compound & symmetry & method & sizes of spin moments (with spin-orbit coupling, Mn) [μB] \\
\hline
MnPt$_2$Au & I4/mmm & r2SCAN & 4.14 \\